tetragonal Ti2CaBaO6 [P4/mmm, no. 123] (at a pressure of 4 GPa) was studied in PBE, where its V/N equals 12 Å³ per atom. Within r2SCAN, β-tin nitride (-0.75% [0001] uniaxial strain) is found to have a V/N of 17 Å³ per atom. Ta2Nb3N5 [Cm] (-2% biaxial strain in the (001) plane) was studied in PET-MAD-S 1.6 (machine-learned potential), where its V/N equals 11 Å³ per atom. Within PBEsol, tetragonal Zr3Pb2CaO9 [P4mm, no. 99] ((001)-plane biaxial strain: -1%) is found to have a V/N of 14 Å³ per atom. monoclinic Se2S [C2, no. 5] ((001)-plane biaxial strain: -2%) was studied in LDA, where its V/N equals 21 Å³ per atom. Within PET-OMat-S (machine-learned potential), orthorhombic ordered Ge0.5Si0.5O2 [Cmmm, no. 65] is found to have a V/N of 9 Å³ per atom. Ba2HfO4 [I4/mmm] was studied in LDA, where its V/N equals 16 Å³ per atom. rhombohedral Zn4MgS4Se [R3m, no. 160] was studied in MACE-MPA-0 (machine-learned potential), where its V/N equals 22 Å³ per atom.